First-principles data

harmonic transition-state theory on optB88-vdW//rev-vdW-DF2 run on surface reaction CHNH2(a) → NH2(a) + CH(a) over Si-terminated PtSi(011) (axes b < a < c) (remark: the same calculation in rev-vdW-DF2 missed its lab check on barriers) finished: log10 of the forward rate constant in s⁻¹ (200 °C) = 0.1, log10 of the forward rate constant in s⁻¹ (300 °C) = 2.2, log10 of the forward rate constant in s⁻¹ (400 °C) = 3.7
harmonic transition-state theory on rev-vdW-DF2 run on reaction SiHN(C(CH3)(NCH3))(CH3)* → SiN(C(CH3)(NCH3))(CH3)* + H* on Sc/Si-terminated ScSi(010) (axes c < a < b) (remark: this method missed its lab check on barriers; the program warned about an electronic state) finished: log10 of the forward rate constant in s⁻¹ (200 °C) = 9.2, log10 of the forward rate constant in s⁻¹ (300 °C) = 10.0, log10 of the forward rate constant in s⁻¹ (400 °C) = 10.5, log10 of the backward rate constant in s⁻¹ (300 °C, per site at unit coverages) = 7.9
harmonic transition-state theory on optB88-vdW//rev-vdW-DF2 run on reaction Rh(cod)(Cp)* + O* → Rh(cyclo[CCHCHCHCH])(cod)* + OH* on Rh(211), cod: 1,5-cyclooctadiene (remark: the same calculation in rev-vdW-DF2 missed its lab check on barriers) finished: log10 of the forward rate constant in s⁻¹ (200 °C, per site at unit coverages) = 2.5, log10 of the forward rate constant in s⁻¹ (300 °C, per site at unit coverages) = 4.5, log10 of the forward rate constant in s⁻¹ (400 °C, per site at unit coverages) = 5.9, log10 of the backward rate constant in s⁻¹ (300 °C, per site at unit coverages) = -6.1
harmonic transition-state theory on r2SCAN+rVV10//rev-vdW-DF2 run on H2* + I* → HI* + H* on the mixed nitrogen–titanium-terminated (100) surface of TiN (remark: the same calculation in rev-vdW-DF2 missed its lab check on barriers; no saddle, and the path may rise further) finished: log10 of the forward rate constant in s⁻¹ (200 °C, per site at unit coverages) = -7.7, log10 of the forward rate constant in s⁻¹ (300 °C, per site at unit coverages) = -4.2, log10 of the forward rate constant in s⁻¹ (400 °C, per site at unit coverages) = -1.8, log10 of the backward rate constant in s⁻¹ (300 °C, per site at unit coverages) = 13.0
harmonic transition-state theory on rev-vdW-DF2 run on splitting of chemisorbed AlHBr2 into adsorbed AlBr2 and a hydrogen adatom on Al-terminated Al3Ta(110) (remark: this method missed its lab check on barriers) finished: log10 of the forward rate constant in s⁻¹ (200 °C) = 6.4, log10 of the forward rate constant in s⁻¹ (300 °C) = 7.7, log10 of the forward rate constant in s⁻¹ (400 °C) = 8.7, log10 of the reaction probability per collision from the gas (300 °C) = 0.0
harmonic transition-state theory on r2SCAN+rVV10//rev-vdW-DF2 run on the reaction SiHCH3* → CH3* + SiH* on Si-terminated TaSi2(10-12) (remark: the same calculation in rev-vdW-DF2 missed its lab check on barriers; the surface itself rearranges) finished: log10 of the forward rate constant in s⁻¹ (200 °C) = -2.2, log10 of the forward rate constant in s⁻¹ (300 °C) = 0.3, log10 of the forward rate constant in s⁻¹ (400 °C) = 2.1
harmonic transition-state theory on RPBE//rev-vdW-DF2 run on elementary step CCHCHCHCHC* + O* → CCHCHCCHC* + OH* on Ru(10-11) finished: log10 of the forward rate constant in s⁻¹ (200 °C, per site at unit coverages) = -1.1, log10 of the forward rate constant in s⁻¹ (300 °C, per site at unit coverages) = 1.5, log10 of the forward rate constant in s⁻¹ (400 °C, per site at unit coverages) = 3.2, log10 of the backward rate constant in s⁻¹ (300 °C, per site at unit coverages) = 2.4
harmonic transition-state theory on r2SCAN+rVV10//rev-vdW-DF2 run on CCHCHCHC* → CHCHCHC* + C* on the Si-terminated C49-TiSi2(021) surface (a < c < b) (remark: the same calculation in rev-vdW-DF2 missed its lab check on barriers) finished: log10 of the forward rate constant in s⁻¹ (200 °C) = 1.2, log10 of the forward rate constant in s⁻¹ (300 °C) = 3.3, log10 of the forward rate constant in s⁻¹ (400 °C) = 4.7, log10 of the backward rate constant in s⁻¹ (300 °C, per site at unit coverages) = 1.4